PET-OMat-S+D3(BJ) (machine-learned potential) predicts that Si2N2O (space group Cmc21) (-1% uniaxial strain along [001]) has an energy relative to the unstrained cell of 1.106 meV/atom and a uniaxial stress, positive in tension of -2.993 GPa.

PET-OMAD-S (machine-learned potential) gives Pt3Cd3Sn2 (space group Pm) (+1% uniaxial strain along [001]) an energy relative to the unstrained cell of 0.131 meV/atom and a uniaxial stress, positive in tension of 0.165 GPa.

GFN1-xTB (tight binding) predicts that orthorhombic SiGe (space group Pmma) (-1% biaxial strain in the (100) plane) has an energy relative to the unstrained cell of 2.199 meV/atom and a mean in-plane stress, positive in tension of -1.495 GPa.

PET-OMAD-S (machine-learned potential) gives Mg2Cd4ZnS7 (space group R-3m) (-2% biaxial strain in the (0001) plane) an energy relative to the unstrained cell of 6.611 meV/atom and a mean in-plane stress, positive in tension of -2.912 GPa.

PBEsol gives monoclinic HfTiO4 (space group P21/m) (+2.4% uniaxial strain along [010]) an energy relative to the unstrained cell of 3.255 meV/atom and a uniaxial stress, positive in tension of 4.319 GPa.

PET-OMat-S (machine-learned potential) gives Cr2As (space group P4/nmm) (+2% biaxial strain in the (001) plane, other dimensions held) an energy relative to the unstrained cell of 6.208 meV/atom and a mean in-plane stress, positive in tension of 2.897 GPa.

GFN1-xTB (tight binding) gives zinc-blende GeC (space group F-43m) (+3.6% uniaxial strain along [111], other dimensions held) an energy relative to the unstrained cell of 15.83 meV/atom and a uniaxial stress, positive in tension of 10.93 GPa.

CHGNet 0.3.0 (machine-learned potential) gives monoclinic Al3As2PO12 (space group C2) (+1.6% uniaxial strain along [001], other dimensions held) an energy relative to the unstrained cell of 0.608 meV/atom and a uniaxial stress, positive in tension of 0.862 GPa.

GFN1-xTB (tight binding) predicts that WZ AlAs (+1.5% biaxial strain in the (0001) plane) has an energy relative to the unstrained cell of 4.099 meV/atom and a mean in-plane stress, positive in tension of 1.972 GPa.

LAK gives tetragonal Sn2GeSi (space group P-4m2) (+1% uniaxial strain along [110]) an energy relative to the unstrained cell of 0.681 meV/atom and a uniaxial stress, positive in tension of 0.747 GPa.

MACE-MPA-0 (machine-learned potential) gives trigonal CdZnSSe (space group P3m1) (-1.5% biaxial strain in the (11-20) plane) an energy relative to the unstrained cell of 3.053 meV/atom and a mean in-plane stress, positive in tension of -1.297 GPa.

SevenNet-l3i5 (machine-learned potential) predicts that rhombohedral Ge3Si2 (space group R3m) (+3% biaxial strain in the (100) plane) has an energy relative to the unstrained cell of 16.37 meV/atom and a mean in-plane stress, positive in tension of 3.741 GPa.